{"compound": "Sr2CoMoO6 (strontium cobalt molybdenum oxide)", "space_group": "R-3", "method": "r²SCAN+rVV10", "density [g/cm³]": 5.84, "energy above competing phases [meV/atom]": -25, "cohesive energy [eV/atom]": 5.78}